Simulation summary

r2SCAN meta-GGA gives HfCuAg (space group I4mm) a density of 11.64 g/cm³, a mean distance to the nearest neighbour of 2.746 Å, a lattice constant a of 3.366 Å, a lattice constant c of 8.811 Å and a mean distance from the Cu site to its 10 nearest neighbours of 2.808 Å. HSE06 hybrid DFT gives A15 Nb3Sn (space group Pm-3n, cubic) (under uniaxial strain of -2% in the [111] direction) (remark: doubtful) an energy relative to the unstrained cell of -3.974 meV/atom. HSE06 hybrid DFT predicts that Pb3GeS3Se (space group R3m, rhombohedral) has a density of 7.046 g/cm³, a mean distance to the nearest neighbour of 2.855 Å, a lattice constant a of 4.143 Å, a lattice constant c of 41.36 Å and a mean distance from the Ge site to its 6 nearest neighbours of 2.801 Å. r2SCAN meta-GGA predicts that Ag4Si (space group Cmmm, orthorhombic) has a density of states within about 0.2 eV of the Fermi level of 0.334 states/eV per atom, a Drude plasma energy (mean over directions) of 7.161 eV and a resistivity times mean free path, ρλ (mean over directions) of 10.26 10⁻¹⁶ Ω m². DFT-LDA gives NbWSbP (space group Imm2, orthorhombic) a theoretical band gap of 0.00 eV. DFT (PBEsol) predicts that CoPd7 (space group I4/mmm) has an elastic constant C13 of 174.7 GPa, an elastic constant C33 of 263.7 GPa, an elastic constant C44 of 103.1 GPa, a largest spin moment on one atom of 2.166 μB, a Poisson's ratio (Hill average) of 0.341 and a longitudinal speed of sound in a polycrystal of 5.055 km/s. r²SCAN+SOC gives Hf2Ge (space group I4/mcm, tetragonal) a volume of 19.2 Å³/atom. rev-vdW-DF2 gives Zr2PdGe (space group P4/mmm, tetragonal) an energy of formation of -0.59 eV/atom. HSE06 hybrid DFT predicts that Ba6InGaO10 (space group I-42m, tetragonal) has a density of states within about 0.4 eV of the Fermi level of 0.782 states/eV per atom. SCAN predicts that RbKLiTiOF5 (space group Imm2) (remark: doubtful: it includes the strain energy of another functional's geometry) has an energy of formation of -3.35 eV/atom. PET-MAD-S 1.6+D3(BJ) (machine-learned potential) predicts that ordered WS1.75Se0.25 (space group Cm, monoclinic) (remark: without LO-TO splitting) has a top optical phonon of 424 cm-1. DFT (PBEsol) gives MnCo4Pd (space group P2/m, monoclinic) a volume of 11.6 Å³/atom.